formula, system, method, remark, initial-state chemical shift of the Ga 1s binding energy from its mean in the defect-free film [eV]
non-crystalline InGaZnO4 formed by cooling at 270 kelvin per picosecond, "Ga atom (neighbours O at 1.84, 1.90, 1.91, 1.97 and 2.15 Å; nearest metal Zn at 2.93 Å), defect-free, melt-quenched sample 3", r2SCAN, not checked against measurements; a learned potential made the glass, -0.15